DFT results

* InI (Cmcm, #63), sheet, 2L: LDA ionization potential (IP) 5.05 eV
* theta-Al2O3 (C2/m, #12), (100) slab, slab thickness = 22.9 Å: LDA ionization potential (IP) 7.11 eV
* ordered MoS0.5Se1.5 (Pmn2_1, #31), sheet, 2L: PBE+D3(BJ) (remark: doubtful) ionization potential (IP) 5.39 eV
* Mg2ZnCl6 (C2/m, #12), sheet, 2L: PBE+D3(BJ) ionization potential (IP) 7.92 eV
* In4AlP2As3 (I-4m2, #119), (100) slab, slab thickness = 6.3 Å: vdW-DF-cx ionization potential (IP) 5.02 eV
* In5PAs2Sb2 (R3m, #160), (11-20) slab, slab thickness = 4.5 Å: PBE ionization potential (IP) 5.03 eV
* ordered Ge0.25Si0.75 (C2, #5), (100) slab, d_slab = 6.8 Å, hydrogen termination: PBE ionization potential (IP) 4.36 eV
* ZrV2O6H2, Vac_H^0 center in a sheet, simulation box of 33 atoms: HSE06 (remark: doubtful) ionization potential (IP) 7.59 eV